* Zr2SnSe6, nanosheet: PBE ionization potential 5.94 eV
* AlB5N4P2 (space group P3m1): LDA reciprocal of the direction-averaged inverse hole effective mass 0.487 m0
* AuGaTe2 (space group I4/mcm): revPBE electronic DOS in a window of about ±0.4 eV centered on the Fermi energy 0.521 states/eV per atom
* CaY (space group Pm-3m), uniaxially strained by -1% along [110]: PBE theoretical energy gap 0.00 eV
* cubic LaAlO3 (space group Pm-3m): WC theoretical energy gap 3.42 eV [expt.: LaAlO3 (phase not stated): band gap = 5.8 eV]
* rhombohedral YOF (space group R-3m), +1.2% biaxial strain in the (0001) plane: PBE reciprocal of the direction-averaged inverse hole effective mass 2.586 m0
* ZrGeSi2O8 (space group P3m1): r2SCAN density 2.328 g/cm^3, average nearest-neighbour interatomic distance 1.673 Å, cell length a 5.469 Å, unit-cell edge length c 9.582 Å, mean distance between the zirconium site and the 4 closest atoms 1.917 Å
* Ti3VSi4 (space group Pm): PET-OMAD-S (machine-learned potential) bulk modulus B 152 GPa
* wurtzite boron antimonide: PBE ΔE_f 0.38 eV atom⁻¹
* ordered Sn0.2Si0.8C (space group P3m1): PBE electron effective mass m* 0.36 m0
* YSc2N3 (space group I4/mmm), +2.4% biaxial (001) strain at constant perpendicular cell length: PBEsol (remark: without LO-TO splitting) highest optical phonon frequency at Γ 579 cm-1
* Co2ZnO3 (space group C2/m), collinear AFM, moments changing sign from one (010) plane to the next: PBE net magnetic moment μ 0.00 μB per atom
* AgNbCl6, nanosheet, in the unit cell of NaNbCl6: r2SCAN electron affinity (EA) 5.40 eV
* PdNiSi2 (space group Pmn21), sheared by +1.8% between the [001] and [100] axes: PBE theoretical energy gap 0.00 eV
* In4Al2N4AsP (space group Cm), uniaxially strained by +3% along [010]: PBEsol atomic volume 17.3 Å3/atom
* titanium dioxide (space group P42/nmc), in the unit cell of HfO2: GW (G0W0 from PBE) theoretical E_g^dir 3.248 eV [expt.: unstrained TiO2 (anatase, I41/amd): smallest direct gap = 3.5 eV]